At the r2SCAN level, hexagonal Ga3AgPd5 in P63/mcm, no. 193 shows a mean Pd Bader volume of 16.5 Å³, a mean Ag Bader volume of 15.3 Å³ and a mean Ga Bader volume of 12.2 Å³.